Simulation summary

- rhombohedral Ag3 Sn1 Te3 (R-3): r2SCAN+rVV10 distance between the nearest silver and tellurium atoms 2.81 Å, distance between the nearest tin and tellurium atoms 3.06 Å
- monoclinic Au6 Pd2 Y1 (C2/m): r²SCAN distance between nearest gold atoms 2.86 Å, distance between the nearest palladium and gold atoms 2.88 Å, distance between the nearest yttrium and palladium atoms 2.91 Å
- tetragonal Mo1 Zn3 Zr4 (P4/mmm): r²SCAN distance between the nearest zirconium and molybdenum atoms 2.86 Å, distance between the nearest zirconium and zinc atoms 2.89 Å
- monoclinic Br2 Cl3 Fr5 (C2/m): r2SCAN+rVV10 distance between the nearest francium and chlorine atoms 3.39 Å, distance between the nearest francium and bromine atoms 3.76 Å
- LiAgInF5 (C2/c): r²SCAN distance between the nearest lithium and fluorine atoms 1.86 Å, distance between the nearest indium and fluorine atoms 2.06 Å, distance between the nearest silver and fluorine atoms 2.41 Å
- Ba2ZnBiAs (Cmc21): r2SCAN+rVV10 distance between the nearest zinc and arsenic atoms 2.64 Å, distance between the nearest zinc and bismuth atoms 2.99 Å, distance between the nearest barium and arsenic atoms 3.19 Å
- SrGa3Ge (I4mm): r²SCAN distance between the nearest gallium and germanium atoms 2.53 Å, distance between nearest gallium atoms 2.61 Å, distance between the nearest strontium and gallium atoms 3.41 Å
- rhombohedral Co1 Mn2 O6 Ti1 (R3): r2SCAN+U distance between the nearest manganese and oxygen atoms 1.90 Å, distance between the nearest titanium and oxygen atoms 1.90 Å, distance between the nearest cobalt and oxygen atoms 2.03 Å
- monoclinic Ge2 S5 Tl2 (C2/c): r2SCAN+rVV10 distance between the nearest germanium and sulfur atoms 2.14 Å, distance between the nearest thallium and sulfur atoms 3.02 Å
- monoclinic Au3 Cu1 Pt1 (C2/c): r²SCAN distance between the nearest copper and gold atoms 2.76 Å, distance between the nearest platinum and gold atoms 2.79 Å, distance between the nearest platinum and copper atoms 2.79 Å
- Zr4O5N2 (P1): r²SCAN distance between the nearest zirconium and nitrogen atoms 2.09 Å, distance between the nearest zirconium and oxygen atoms 2.10 Å
- orthorhombic Cu1 Ga1 Sr6 (Amm2): r²SCAN distance between the nearest copper and gallium atoms 2.40 Å, distance between the nearest strontium and copper atoms 3.16 Å, distance between the nearest strontium and gallium atoms 3.23 Å, distance between nearest strontium atoms 4.18 Å